{"compound": "orthorhombic SbNbTe₄", "space_group": "No. 65", "method": "PET-OMAD-S (machine-learned potential)", "lowest optical phonon frequency at Γ (imaginary shown as negative) [cm^-1]": -74.97}
{"compound": "cubic In₂Cu", "space_group": "No. 225", "system": "-0.8% uniaxial strain along [001]", "method": "PET-OMat-S (machine-learned potential)", "lowest optical phonon frequency at Γ (imaginary shown as negative) [cm^-1]": 110.7}
{"compound": "tetragonal Hg₆ZnS₇", "space_group": "No. 119", "method": "MACE-MPA-0 (machine-learned potential)", "lowest optical phonon frequency at Γ (imaginary shown as negative) [cm^-1]": 18.77}
{"compound": "tetragonal CuSe (copper monoselenide)", "space_group": "No. 129", "method": "r2SCAN+rVV10", "lowest optical phonon frequency at Γ (imaginary shown as negative) [cm^-1]": 111.5}
{"compound": "hexagonal WMoSe₄", "space_group": "No. 187", "system": "+4.5% biaxial strain in the (0001) plane, other dimensions held", "method": "PBE+D3(BJ)", "lowest optical phonon frequency at Γ (imaginary shown as negative) [cm^-1]": 22.90}
{"compound": "trigonal GaBP₂", "space_group": "No. 156", "method": "DFT (LDA)", "lowest optical phonon frequency at Γ (imaginary shown as negative) [cm^-1]": 118.4}
{"compound": "tetragonal InSe (indium(II) selenide)", "space_group": "No. 140", "method": "vdW-DF-C09", "lowest optical phonon frequency at Γ (imaginary shown as negative) [cm^-1]": -32.92}
{"compound": "cubic HgSe₂", "space_group": "No. 205", "method": "MACE-MPA-0 (machine-learned potential)", "lowest optical phonon frequency at Γ (imaginary shown as negative) [cm^-1]": 10.69}
{"compound": "orthorhombic GeSi₉", "space_group": "No. 44", "method": "PET-OMAD-S (machine-learned potential)", "lowest optical phonon frequency at Γ (imaginary shown as negative) [cm^-1]": 92.97}
{"compound": "wurtzite InAs", "space_group": "P63mc", "method": "SevenNet-0 (machine-learned potential)", "lowest optical phonon frequency at Γ (imaginary shown as negative) [cm^-1]": 43.99}
{"compound": "orthorhombic Ti₂W₂C₃N", "space_group": "No. 42", "method": "MACE-MPA-0 (machine-learned potential)", "lowest optical phonon frequency at Γ (imaginary shown as negative) [cm^-1]": 138.3}
{"compound": "rhombohedral barium titanium oxide", "system": "+3% biaxial strain in the (0001) plane, other dimensions held", "method": "DFT-PBE", "lowest optical phonon frequency at Γ (imaginary shown as negative) [cm^-1]": 124.0, "average ε∞": 5.152, "n_avg (long-wavelength limit, mean over directions)": 2.270, "optical anisotropy Δn (ne − no)": -0.208, "measured": "unstrained BaTiO3 (P4mm): electronic permittivity 5.76 (approximate, square of visible refractive index 2.4), refractive index 2.4 (average), size of the birefringence 0.097 (single crystal, at 450 nm)"}
{"compound": "rhombohedral CdZnTe₂", "space_group": "No. 160", "method": "DFT-PBEsol", "lowest optical phonon frequency at Γ (imaginary shown as negative) [cm^-1]": 33.50}
{"compound": "orthorhombic MnFe₂Pd₄Co₅", "space_group": "No. 25", "method": "SevenNet-l3i5 (machine-learned potential)", "lowest optical phonon frequency at Γ (imaginary shown as negative) [cm^-1]": 28.08}
{"compound": "trigonal Nb₂SSe₃", "space_group": "No. 156", "method": "GFN1-xTB (tight binding)", "lowest optical phonon frequency at Γ (imaginary shown as negative) [cm^-1]": -37.98}
{"compound": "orthorhombic HfZrO₄ (hafnium zirconate)", "space_group": "No. 65", "method": "DFT-r2SCAN", "lowest optical phonon frequency at Γ (imaginary shown as negative) [cm^-1]": 113.8}
{"compound": "monoclinic MgCdZn₂O₄", "space_group": "No. 6", "method": "MACE-MPA-0 (machine-learned potential)", "lowest optical phonon frequency at Γ (imaginary shown as negative) [cm^-1]": 67.85}
{"compound": "tetragonal La₂Ag₄TlCd", "space_group": "No. 123", "method": "DFT-r2SCAN", "lowest optical phonon frequency at Γ (imaginary shown as negative) [cm^-1]": -34.16}
{"compound": "CdZnSeTe", "space_group": "P3m1", "system": "+1.6% uniaxial strain along [11-20], other dimensions held", "method": "Stillinger-Weber (force field)", "lowest optical phonon frequency at Γ (imaginary shown as negative) [cm^-1]": 68.44}
{"compound": "trigonal Be₂AsI", "space_group": "No. 156", "method": "PET-OMat-S+D3(BJ) (machine-learned potential)", "lowest optical phonon frequency at Γ (imaginary shown as negative) [cm^-1]": 50.04}
{"compound": "HfSSe", "space_group": "P2/m", "system": "+2.25% biaxial strain in the (100) plane", "method": "PBE+D3(BJ)", "lowest optical phonon frequency at Γ (imaginary shown as negative) [cm^-1]": 55.35}
{"compound": "rhombohedral TiBiFe₂O₆", "space_group": "No. 146", "method": "CHGNet 0.3.0 (machine-learned potential)", "lowest optical phonon frequency at Γ (imaginary shown as negative) [cm^-1]": 86.45}
{"compound": "tetragonal TaVO₄", "space_group": "No. 113", "method": "PET-OMat-S (machine-learned potential)", "lowest optical phonon frequency at Γ (imaginary shown as negative) [cm^-1]": 123.6}
{"compound": "tetragonal Sr₂ZrPbO₆", "space_group": "No. 123", "method": "SevenNet-l3i5 (machine-learned potential)", "lowest optical phonon frequency at Γ (imaginary shown as negative) [cm^-1]": -173.0}